Calculated properties

When Mg on Hf's site next to Ta on Hf's site in HfZrO4 [Pc] (polar orthorhombic phase, Hf and Zr in alternate (001) planes, charge -2, spin 1/2, about C1 symmetry, nucleus: Ta with 7 O at 2.01 to 2.31 Å, part of the defect and with the most spin) is calculated with DD-PBE0 on HSE06 geometries (remark: transition-metal guests' couplings missed their lab check; the orbital term is left out, and may be large; the isotropic part lacks core polarization), the dipolar hyperfine coupling constant of ¹⁸¹Ta (T in A∥ = a_iso + 2T) is -74.8 MHz.